First-principles data

When unstrained MgO (Fm-3m) is measured, the band gap is 7.7 eV (approximate). TPSSh gives h-MgO (P6_3/mmc, no. 194) ((11-20)-plane biaxial strain: -0.75%) a calculated band gap of 4.38 eV. HSE12 predicts that triclinic CdGaAlSSe3 (P1, no. 1) ((001)-plane biaxial strain: -2%) has a calculated band gap of 3.36 eV.